Simulation summary

[RPBE-D3//r2SCAN+rVV10] atomic Cl adsorbed on α-cristobalite SiO2(101) with 4.9 F per nm², adsorbate density 0.61 nm^-2 (remark: not checked against measurements): electronic adsorption energy ΔE_ads, exothermic negative = -0.17 eV, adsorption energy per half Cl2 molecule consumed, free Cl2 as reference = 1.12 eV